According to r2SCAN on r2SCAN+rVV10 geometries, a free-standing (100) film of 7 cation layers cut from rock salt (Fm-3m) MgO (3×3 cell, bare, doped with 1 Sr for Mg per 79 Å² cell, dopants in the outermost cation layer) (remark: not checked against measurements) has a solution energy (taking up rock-salt SrO and giving off rock-salt MgO) of 0.185 eV per Sr and a doping-induced shift of the dopant-side vacuum level relative to the far-side vacuum level of -1.06 eV.